First-principles data

DFT-PBE gives the titanium niobium tantalum nitride Ti2NbTaN4 in Cmmm, No. 65 (remark: doubtful: it includes the strain energy of another functional's geometry) a formation energy of -1.39 eV atom⁻¹.
WC predicts that the palladium gold gallium antimonide PdAuGaSb in P3m1, No. 156 has a DOS near E_F (about ±0.2 eV) of 0.341 states/eV per atom and a Fermi velocity averaged over the Fermi surface of 8.338 10⁵ m/s.
DFT-PBEsol gives ZnSiN2 in P3m1 a volume per atom of 10.4 Å^3/atom.
DFT-r2SCAN predicts that the zirconium tungsten nitride ZrWN in P3m1, No. 156 has an elastic stiffness constant C13 of 182.2 GPa, an elastic stiffness constant C33 of 437.3 GPa, an elastic stiffness constant C44 of 109.1 GPa, an orientationally averaged unscreened plasma frequency of 5.064 eV, an in-plane Drude plasma frequency of 4.837 eV and a Drude plasma energy ħω_p along the c axis of 5.489 eV.
DFT-PBEsol predicts that ordered Ta0.5Nb0.5Mo in P4/mmm, No. 123 has an elastic stiffness constant C13 of 151.8 GPa, an elastic stiffness constant C33 of 415.2 GPa, an elastic stiffness constant C44 of 68.60 GPa, an orientationally averaged unscreened plasma frequency of 8.110 eV, an in-plane Drude plasma frequency of 8.119 eV and a Drude plasma energy ħω_p along the c axis of 8.092 eV.
GW (G0W0@LDA) gives zirconium nickel tin half-Heusler a calculated band gap of 0.89 eV. Experimentally, it has a band gap of 0.66 eV (half-Heusler, single crystal, ARPES).
DFT-PBEsol gives the strontium tungsten selenide SrWSe4 in I4_1/a, No. 88 a m_e* of 0.77 m_0.
DFT-PBEsol gives the zirconium molybdenum nitride ZrMoN2 in P-6m2, No. 187 a volume per atom of 10.7 Å^3/atom.
RPBE gives antifluorite magnesium silicide (uniaxial strain ∥ [111]: +2%) a ΔE vs. the undeformed cell of 2.674 meV per atom and a uniaxial stress (tension positive) of 1.921 GPa.
PET-OMat-S+D3(BJ) (machine-learned potential) gives half-Heusler AsCoTi a formation energy of -0.88 eV atom⁻¹.
DFT-PBEsol predicts that MoP in P-6m2 (at 2 GPa) has an ab-plane ρ × λ of 12.42 10⁻¹⁶ Ω m² and a ρλ along the c-axis of 8.960 10⁻¹⁶ Ω m².
DFT (LDA) gives SnB3 in R-3m a DOS near E_F (about ±0.2 eV) of 0.226 states/eV per atom.